PBEsol (partly with r2SCAN force constants) + T-matrix and Boltzmann transport run on ZnInGaO4 (R3m), Ce on Zn's site, ordered model, charge +2, no free-carrier scattering, 1e20 defects/cm³, averaged over directions (remark: the same calculation in r2SCAN missed its lab check on dopants that give free carriers; the defect's scattering is probably a little low; the real, disordered material conducts heat much less well) finished: 300 K lattice thermal conductivity with phonon MFPs boundary-limited to 20 nm = 4.39 W/(m K), 300 K lattice thermal conductivity with phonon MFPs boundary-limited to 100 nm = 6.55 W/(m K), 300 K lattice thermal conductivity with phonon MFPs boundary-limited to 1000 nm = 9.39 W/(m K)
HSE06 (partly with r2SCAN force constants) + T-matrix and Boltzmann transport run on 4H-silicon carbide, tantalum interstitial (Ta_i), 4H, q = +3, n_def = 1×10²⁰ cm⁻³, without phonon-carrier scattering, isotropic average (remark: the same calculation in r2SCAN missed its lab check on dopants that give free carriers; the defect's scattering is probably a little low; from a small supercell, whose images affect the defect strongly) finished: κ_lat at room temperature with defect-induced IFC changes alone (defect mass set to zero) = 213 W/(m K)